DFT results

DD-RSH-CAM+SOC gives SrCa2SSe2 [Immm] (-3.6% biaxial strain in the (001) plane) a theoretical smallest direct gap of 3.921 eV.

rVV10 predicts that BiSbTe2I2 [Pm] has an average volume per atom of 38.2 Å^3/atom.

DFT-LDA gives cubic HfIrAuIn [No. 216] (keeping the HfIrCuIn lattice) a density of states N(E) averaged over approximately EF ± 0.2 eV of 0.527 states/eV per atom and a ⟨vF⟩ of 5.410 10⁵ m/s.

DFT-LDA predicts that tetragonal CsNaCdSnS4 [No. 82] has a mh* (harmonic average over directions) of 0.855 m_0.